Calculated properties

DFT-HSE06 gives BaSc3B4O12 [R32] a calculated band gap of 0.3 eV.
r2SCAN with HSE06 band edges predicts that a substitutional Al impurity at the Ti site in TiZrCa2Si2O10 [P-1] (in the growth that favours it most) has a formation energy with Fermi level in mid gap of 0.70 eV.
r2SCAN with HSE06 band edges gives a substitutional Ni impurity at the Ti site in Ti2Ca3O7 [Cmc2_1] a classical barrier to nonradiative capture (electron capture at charge 0) of 0.27 eV.
DD-RSH-CAM gives a vacancy on the S sublattice in Al2Cu2TeS3 [C2] (site 4c at 0.25 0.28 0.74) a transition level above valence band (+2/0) of 0.98 eV and a transition level below conduction band (+2/0) of 1.94 eV.
DFT-r2SCAN predicts that AlGaHgS4 [I-4] has a field gradient Vzz (Hg) of 8.10 ×10²¹ V/m², a field gradient's asymmetry (Hg) of 0.00, a quadrupole coupling size (Hg) of 75.8 MHz and a highest NQR line (Hg) of 37.9 MHz.
r2SCAN+SOC predicts that Ni3RhIr [P-1] has an orbital moments (spins along [1 −0.20 0.05], Rh) of 0.036 μB, an orbital moments (spins along [1 −0.20 0.05], Ir) of 0.038 μB, an orbital moments (spins along [−0.43 0.81 1], Rh) of 0.056 μB and an orbital moments (spins along [−0.43 0.81 1], Ir) of 0.087 μB.
DFT-r2SCAN gives Pt2NiFe [I4/mmm] a field gradient Vzz (Pt) of 6.96 ×10²¹ V/m² and a field gradient's asymmetry (Pt) of 0.00.
r2SCAN with HSE06 band edges gives a substitutional S impurity at the O site in post-aragonite barium carbonate (site 4e at 0.25 0.55 0.63, in the growth that favours it most) (remark: further charges may be stable) a formation energy with Fermi level at valence band top (charge +1) of 0.49 eV and a formation energy with Fermi level at valence band top (charge 0) of 1.39 eV.
r2SCAN+rVV10 gives RhBa4Cl3 [P2/c] a volume of 34 Å³ per atom.
r2SCAN+SOC gives hexagonal NiFeGe a magnetic anisotropy constant of 0.27 MJ/m³ and a magnetic anisotropy energy of 0.060 meV per magnetic atom.
r2SCAN+rVV10 gives Y3C2 [P-3m1] a magnetic moment of 0.0 μB per atom.
r2SCAN with HSE06 band edges predicts that a C-on-N antisite in Al6C3N2 [R-3m] (in the growth that favours it most) (remark: further charges may be stable) has a formation energy with Fermi level in mid gap of 0.06 eV.
DFT-r2SCAN gives ZnPt4 [I4/m] a field gradient Vzz (Pt) of -4.11 ×10²¹ V/m² and a field gradient's asymmetry (Pt) of 0.06.
r2SCAN+SOC predicts that electrons in C4H2KN3O [P21/c] (remark: The electrons are so heavy that they may hop rather than move in bands, which the calculation assumes) has a highest power factor over relaxation time (300 K) of 5.6 ×10¹⁰ W/(m K² s), a highest power factor over relaxation time (600 K) of 5.1 ×10¹⁰ W/(m K² s) and a highest power factor over relaxation time (900 K) of 4.2 ×10¹⁰ W/(m K² s).
DFT-r2SCAN predicts that Ta2Rh2Au [P4/mbm] has a field gradient Vzz (Au) of 13.6 ×10²¹ V/m², a field gradient's asymmetry (Au) of 0.00, a quadrupole coupling size (Au) of 180 MHz and a highest NQR line (Au) of 89.9 MHz.
r2SCAN+U predicts that EuNi12B6 [R-3m] has a Curie Weiss temperature of -2.5 K.
r2SCAN with HSE06 band edges gives interstitial As in Na3AsS3 [P213] (remark: further charges may be stable) a unpaired electrons (charge +3) of 0.00.
DFT-r2SCAN gives RbPtS2O8 [P-1] a vibrational entropy (50 K) of 37 J/(mol K), a vibrational entropy (100 K) of 91 J/(mol K), a vibrational entropy (200 K) of 180 J/(mol K), a vibrational entropy (298 K) of 252 J/(mol K), a vibrational entropy (600 K) of 414 J/(mol K) and a vibrational entropy (1000 K) of 553 J/(mol K).
GW (G0W0 from r2SCAN) gives Hf2Ni2InBi [I-42d] a calculated least direct gap of 0.50 eV, a calculated band gap with spin-orbit coupling of 0.45 eV and a calculated least direct gap with spin-orbit coupling of 0.45 eV.
DFT-r2SCAN gives the 197Au Mössbauer spectrum of Ga9Au2Y3 [Immm] a quadrupole splitting (Au) of -0.36 mm/s, a field gradient Vzz (Au) of -3.36 ×10²¹ V/m² and a field gradient's asymmetry (Au) of 0.33.
GW (G0W0 from HSE06) predicts that Ag3SbSe4 [I-42m] has a calculated least direct gap of 0.79 eV.
HSE06+SOC gives electrons in TlBe2F5 [C2/c] a highest power factor over relaxation time (900 K) of 17 ×10¹⁰ W/(m K² s).
DFT-r2SCAN gives amorphous Co4Zr (remark: a learned potential made the glass; the density missed its lab check) a Young's modulus of 117.677 GPa, a mean coordination by solid-angle shells of 12.540 and a mean bond length by solid-angle shells of 2.655 Å.
DFT-r2SCAN gives V5TlSe8 [Cm] a mean field temperature of 664 K and a Curie Weiss temperature of 585 K.